crystal & space group & case & method & remark & result \\
\hline
rhombohedral Ni3MgLi2O8 & R-3m & - & r²SCAN & - & net magnetic moment 0.00 μB/atom \\
triclinic Zn11Cs8GeS16 & P1 & no spin & r²SCAN & - & volume 26.3 Å³/atom \\
trigonal Cu2BaSiTe4 & P3121 & - & r²SCAN & - & formation energy -0.61 eV/atom \\
triclinic Ta10TiFeCa8Tl4O39 & P1 & - & r²SCAN & - & volume 14.1 Å³/atom \\
hexagonal BiTi2As & P63/mmc & - & OFR2 & - & density 8.06 g/cm³; states at Fermi level 0.39 per eV per atom \\
hexagonal Ga4Se3S & P63mc & - & r2SCAN+rVV10 & - & density 4.78 g/cm³; energy above competing phases 8 meV/atom; cohesive energy 3.61 eV/atom \\
RbCdF3 & I4/mcm & - & r²SCAN & - & volume 17.1 Å³/atom \\
monoclinic Pd4Sb & C2/m & - & r²SCAN & - & density 11.33 g/cm³; cohesive energy 4.12 eV/atom; states at Fermi level 0.389 per eV per atom \\
tetragonal ZnCdTe2 & I-42d & - & r2SCAN+rVV10 & - & bulk modulus 47 GPa \\
Zr6N7Te2 & P-3m1 & - & r²SCAN & - & volume 15.5 Å³/atom \\
cubic Al3Y2La3O12(100) surface & Ia-3d & - & r²SCAN & may be polar & surface energy 1.57 J/m2 \\
trigonal WBe4N4 & P3m1 & gap: HSE06, wavelength: 589, thickness: 500 & r2SCAN with independent particles and HSE06's gap, where absorption reaches 1 per μm & 0.70 eV above the gap & photon energy at which absorption reaches 1 per μm 1.95 eV \\
orthorhombic Mo2CrGaO8 & Immm & - & HSE & - & volume 10.3 Å³/atom \\
cubic InPd & P213 & H_{i} & r²SCAN & - & binding energy of one added H atom -0.25 eV; volume that one added H atom takes up 3.2 Å³; change of the cell's net moment with one H atom added 0.00 μB \\
tetragonal MgLi6Te4(201) surface & P42/nmc & - & r²SCAN & - & ionization energy 5.00 eV \\
trigonal Zr9GeTe15 & P3m1 & - & r²SCAN & - & bulk modulus 27 GPa \\
triclinic W2BiSe3SBr2Cl(001) surface & P-1 & - & r²SCAN & - & ionization energy 5.24 eV \\
orthorhombic Cu3Sb & Cmcm & - & r²SCAN & - & density 7.43 g/cm³; cohesive energy 3.47 eV/atom; states at Fermi level 0.291 per eV per atom \\
rhombohedral CaSrTeSe & R3m & - & the study of doping limits (r2SCAN+rVV10, against HSE06's band edges) & - & p-type doping limit above the valence-band top -0.56 eV; n-type doping limit below the conduction-band bottom -1.11 eV; higher doping limit -0.56 eV \\
cubic ZnCa3C(211) surface & Pm-3m & - & r²SCAN & perhaps lowered by a distortion & surface energy 0.52 J/m2 \\
cubic spinel Zn2GeO4 & Fd-3m & (211) surface & r²SCAN & - & surface energy 1.31 J/m2 \\
orthorhombic Ni2BaP4(121) surface & - & no spin & r²SCAN & - & surface energy 0.65 J/m2 \\
tetragonal AlSr3HO4 & I4/mcm & - & r²SCAN & - & volume 14.1 Å³/atom \\
trigonal Te2Se & P-3m1 & - & HSE & - & theoretical band gap 0.00 eV \\